Crystal	Space group	Functional	Remark	Mixing enthalpy (reference states: In and Ge, both in space group I4/mmm) [meV atom⁻¹]
InGe₃	I4/mmm	PBEsol	doubtful: the cell and its end members may not have kept one structure	44.69